At the MACE-MPA-0 (machine-learned potential) level, NaLiBa6N2 (#187) shows an E_form of -0.27 eV/atom.
According to DFT-PBEsol, HfGeO4 (#115) (remark: doubtful: it includes the strain energy of another functional's geometry) has an E_form of -2.39 eV/atom.
According to DFT-PBE, cubic PbTiO3 (#221) (initial space group: Pm-3m) has an E_form of -2.25 eV/atom. In the lab, PbTiO3 (P4mm) shows a formation enthalpy of -2.4765 eV/atom (298 K).
According to DFT-PBE, CdHgSeTe (P3m1) has an E_form of -0.33 eV/atom.